Calculated properties

Within hybrid DFT (HSE06), the (001) surface of SbAs3Se6 (P21/m) (ending in Se over As, from the bulk band edges) is found to have an ionization energy of 5.31 eV.
Within DFT (r2SCAN), a (112)-oriented surface of AgPtF6 (P-1) (F termination above F and 4 F, from the bulk band edges) is found to have an ionization energy of 8.31 eV.
Within DFT (r2SCAN), a (001)-oriented surface of SrCu2O2 (I41/amd) (half a layer of SrO2 termination above 2 Cu, from the bulk band edges) is found to have an ionization energy of 3.65 eV.
Within DFT (r2SCAN), a (0001)-oriented surface of Sr6GaN5 (P63/mcm) (half a layer of Sr termination above GaN3, from the bulk band edges) (remark: The ionisation energy lies outside the usual range, so it may be wrong) is found to have an ionization energy of 1.45 eV.
A (001)-oriented surface of Cu2ZnSiSeS3 (Cm) (half a layer of Cu termination above 2 S, from the bulk band edges) was studied in hybrid DFT (HSE06), where its ionization energy equals 5.45 eV.
Within DFT (r2SCAN), a (001)-oriented surface of Ge2TeS (P21/m) (S termination above Ge, from the bulk band edges) is found to have an ionization energy of 4.81 eV.
A (101)-oriented surface of Ag2InGaTe4 (I-4) (Ag termination above Te, from the bulk band edges) was studied in hybrid DFT (HSE06), where its ionization energy equals 5.37 eV.
Within DFT (r2SCAN), the (101) surface of Sr2Ca2P2O (I4/mmm) (ending in half a plane of CaO over Sr, from the bulk band edges) is found to have an ionization energy of 2.61 eV.